{"compound": "FrCsPb₂F₆", "space_group": "Fm3̄m", "system": "(111) in-plane biaxial strain of -0.8%", "method": "GGA-PBEsol", "remark": "without LO-TO splitting", "highest Γ-point phonon frequency [cm^-1]": 422}
{"compound": "Ta₂Nb₃CN₄", "space_group": "P6̄m2", "method": "BEEF-vdW", "average DOS within approximately ±0.2 eV of the Fermi level [states/eV per atom]": 0.312}
{"compound": "BaMgAg₂V₂O₈", "space_group": "P3̄", "system": "under uniaxial strain of +2.25% in the [11̄00] direction, other dimensions fixed", "method": "PET-OMAD-S (machine-learned potential)", "remark": "without LO-TO splitting", "highest Γ-point phonon frequency [cm^-1]": 853}
{"compound": "CoAl₄", "space_group": "R3̄m", "method": "HSE", "theoretical E_g [eV]": 0.00}
{"compound": "3C-aluminium nitride", "system": "(001) in-plane biaxial strain of +2%", "method": "MEAM (force field)", "strain energy [meV atom⁻¹]": 4.095, "average in-plane stress (tensile positive) [GPa]": 2.651}
{"compound": "PbSc₂GeO₆", "space_group": "R3", "method": "MACE-MPA-0 (machine-learned potential)", "remark": "without LO-TO splitting", "highest Γ-point phonon frequency [cm^-1]": 634}
{"compound": "Ti₄Al₃", "space_group": "P6/mmm", "method": "HSE", "remark": "without LO-TO splitting", "highest Γ-point phonon frequency [cm^-1]": 502}
{"compound": "MgAg₂SiSSe₃", "space_group": "Cm", "method": "MACE-MPA-0 (machine-learned potential)", "remark": "without LO-TO splitting", "highest Γ-point phonon frequency [cm^-1]": 435}
{"compound": "Sr2CrNbO6", "space_group": "C2/m", "system": "at 4 GPa", "method": "GGA-PBEsol", "remark": "not the ground state", "cell volume per atom [Å³/atom]": 11.7}
{"compound": "Al₂BAs₃", "space_group": "P3m1", "system": "under 3 GPa pressure", "method": "HSE", "theoretical lowest direct bandgap [eV]": 1.339}
{"compound": "Rb3TeF", "space_group": "Pm-3m", "system": "+3% biaxial strain in the (001) plane, other dimensions held", "method": "PET-OMAD-S (machine-learned potential)", "remark": "without LO-TO splitting", "highest Γ-point phonon frequency [cm^-1]": 176}
{"compound": "Y2RuNiZn", "space_group": "Imm2", "system": "-2% biaxial strain in the (001) plane", "method": "GGA-PBEsol", "remark": "without LO-TO splitting", "highest Γ-point phonon frequency [cm^-1]": 221}
{"compound": "Ba₂AgCuSb₂", "space_group": "P6̄m2", "system": "at the lattice parameters of Ba₂AgCuAs₂", "method": "rev-vdW-DF2", "average DOS within approximately ±0.2 eV of the Fermi level [states/eV per atom]": 0.151}
{"compound": "Mg₂AsP₇", "space_group": "P1", "method": "HSE", "lowest Γ-point phonon frequency excluding acoustic modes (imaginary reported as negative) [cm^-1]": 114.8}
{"compound": "CaAl2C2", "space_group": "P-3m1", "method": "r²SCAN", "formation energy per atom [eV per atom]": -0.41}
{"compound": "Hf₃PtZn₂", "space_group": "P3̄m1", "method": "r²SCAN", "ρ_0λ along c [10⁻¹⁶ Ω m²]": 13.33}